According to PET-OMat-S+D3(BJ) (machine-learned potential), LiAg3Cl4 (C2/m) has a lowest optical phonon at the zone centre (negative if imaginary) of 40.36 cm⁻¹. At the PET-OMAD-S (machine-learned potential) level, In4AlP4As (R3m) shows a lowest optical phonon at the zone centre (negative if imaginary) of 34.86 cm⁻¹. At the PET-OMAD-S (machine-learned potential) level, Pt2GeSi (Pmn21) shows a lowest optical phonon at the zone centre (negative if imaginary) of 30.83 cm⁻¹. At the PET-OMAD-S (machine-learned potential) level, In2Al3As5 (R3m) shows a lowest optical phonon at the zone centre (negative if imaginary) of 32.52 cm⁻¹.